Calculated properties

[ωB97M-V//r2SCAN+rVV10] a-SiO₂ with an OH site density of 4.1 sites/nm², reaction O-H* + TiCl4 → O-TiCl3* + HCl at a full inhibitor layer of acetic acid (bound by AcOH + OH* → C2H3O2* + H2O; 3.4 per nm²), less one molecule per cell,, 1.45 nm² supercell (remark: not checked against measurements; one patch of a glass that a learned potential made; the slab has a lower form): E_TS − E(separated reactants) = 0.18 eV, activation barrier from the adsorbed state = 1.05 eV, adsorbed-product state energy with respect to the isolated reactants = -0.59 eV, overall reaction energy, separated reactants to separated products = -0.22 eV